r²SCAN ΔSCF on r²SCAN+rVV10 geometries gives a surface O atom (bonded to H and Zn, and to Zn of the adsorbate; donating an H bond to O; 0.6 Å above the adsorbate-free surface's top heavy atom; one of 2 alike) beside reacted ZnEt2 (split into C2H5Zn (on O) and C2H5 (on Zn)) on hydroxylated w-ZnO(0001) with a bridging OH coverage of 5.6 nm⁻² (surface coverage 0.92 nm⁻²) (remark: its lab check passed, but had no case like this; the slab has an unscreened polarization field; other products may be lower) an O 1s final-state shift vs. the substrate line of 1.08 eV.